Q: What does PET-OMat-S (machine-learned potential) give for rhombohedral Al6 Au1 Ba2 Cu1 (R3̄m)?
A: The volume is 23.7 Å³/atom.

Q: What does DFT-r2SCAN give for InAl3P2Sb2 (Cm)?
A: The volume is 25.8 Å³/atom.

Task: estimate the PET-MAD-S 1.6 (machine-learned potential) result for Ga3BNAs3 (Amm2).
Answer: volume 17.3 Å³/atom

Q: What does DFT-PBEsol give for trigonal Al1 As3 Ga2 (P3m1)?
A: The volume is 22.8 Å³/atom.